Simulation summary

Cu (Fm-3m), Ta-F pair (Ta on Cu's site and F on Cu's site), 108-site supercell; PBEsol on rescaled r2SCAN geometries (remark: not checked against measurements; the interaction reaches far, so further shells and periodic images may matter; only an order of magnitude, with no vibrational entropy); log₁₀ Keq for the pairing reaction X + Y ⇌ XY at 100 °C (dilute limit, concentrations normalized per host atom): 7.8; log₁₀ Keq for the pairing reaction X + Y ⇌ XY at 400 °C (dilute limit, concentrations normalized per host atom): 4.3
cubic Mo (Im-3m), complex of an interstitial C atom and a substitutional S_Mo defect, supercell with 108 lattice sites; r²SCAN (remark: not checked against measurements; the interaction reaches far, so further shells and periodic images may matter; only an order of magnitude, with no vibrational entropy); log₁₀ Keq for the pairing reaction X + Y ⇌ XY at 100 °C (dilute limit, concentrations normalized per host atom): 12.2; log₁₀ Keq for the pairing reaction X + Y ⇌ XY at 400 °C (dilute limit, concentrations normalized per host atom): 6.6
Ru (P63/mmc), F-N pair (F off-centre on a vacant Ru site and interstitial N), 96-site supercell; r²SCAN (remark: not checked against measurements; may include binding to the vacancy beside F; the interaction reaches far, so further shells and periodic images may matter; only an order of magnitude, with no vibrational entropy); log₁₀ Keq for the pairing reaction X + Y ⇌ XY at 100 °C (dilute limit, concentrations normalized per host atom): 18.2; log₁₀ Keq for the pairing reaction X + Y ⇌ XY at 400 °C (dilute limit, concentrations normalized per host atom): 10.4